Within GGA-PBEsol, SbNbO4 (space group P21/c) is found to have a static k value of 37. AlBN2 (space group Pmc21) (+2% strain applied along the [100] axis) was studied in GGA-PBEsol, where its static k value equals 11. Within GGA-PBEsol, calcite-type ScBO3 (space group R-3c) is found to have a static k value of 14. CdZn3Te4 (space group P3m1) (+1.2% biaxial strain in the (0001) plane) was studied in GGA-PBEsol (remark: doubtful), where its static k value equals 12. Within GGA-PBEsol, MgZnSe2 (space group P3m1) (+1.6% biaxial strain in (0001), no Poisson relaxation) is found to have a static k value of 9. Experimentally, RbBr (NaCl type, Fm-3m) has a static permittivity of 4.86. Within GGA-PBEsol, CsCl-type RbBr (space group Pm-3m) is found to have a static k value of 8. Measurements on PI3 (P63) find a static permittivity of 3.66 (293 K, at 375 MHz). PI3 (space group R-3) was studied in PBE+D3(BJ), where its static k value equals 10. HfSnO4 (space group Cmmm) (+1% biaxial strain parallel to (001)) was studied in GGA-PBEsol, where its static k value equals 17. Within GGA-PBE, GeSiO4 (space group Cmmm) (+1.5% strain applied along the [100] axis) is found to have a static k value of 14. ScB2AlN4 (space group P-42m) was studied in GGA-PBEsol, where its static k value equals 15. Within GGA-PBEsol, SnGeO4 (space group Cmmm) (remark: doubtful) is found to have a static k value of 14. InAl5P6 (space group P3m1) was studied in GGA-PBEsol, where its static k value equals 11. Within PBE+D3(BJ), Be3CS (space group P3m1) (-2.4% biaxial strain parallel to (0001)) is found to have a static k value of 15. When Zr3N4 (amorphous) is measured, the static permittivity is 36 (film, grown by atomic layer deposition). Within GGA-PBEsol, Zr3N4 (space group I-43d) is found to have a static k value of 19. anti-Ruddlesden-Popper Ca4P2O was studied in GGA-PBE, where its static k value equals 32. In the lab, unstrained KI (NaCl structure, Fm-3m) shows a static permittivity of 4.94. Within GGA-PBEsol, KI (space group Fm-3m) (-1.5% strain applied along the [110] axis) is found to have a static k value of 5. Within GGA-PBE, CuAu-I AlGaAs2 (remark: doubtful) is found to have a static k value of 14. As measured, unstrained ZnO (P63mc) has a static permittivity of 8.84 (300 K, for longitudinal acoustic mode). rock-salt ZnO (space group Fm-3m) (-0.8% biaxial strain parallel to (001)) was studied in GGA-PBEsol, where its static k value equals 26. YScInN3 (space group P3m1) was studied in GGA-PBE, where its static k value equals 51. NaLiCl2 (space group R-3m) was studied in GGA-PBE, where its static k value equals 12. SnSiO4 (space group I-4) (same cell size and shape as GeSiO4) was studied in GGA-PBEsol, where its static k value equals 6. As measured, AlN (P63mc) has a static permittivity of 8.5 (hexagonal). wurtzite AlN was studied in LDA, where its static k value equals 8. Within GGA-PBEsol, BaS2 (space group Cmcm) is found to have a static k value of 10. Na2CaOF2 (space group P4/mmm) (+1% biaxial strain parallel to (001)) was studied in GGA-PBEsol, where its static k value equals 6.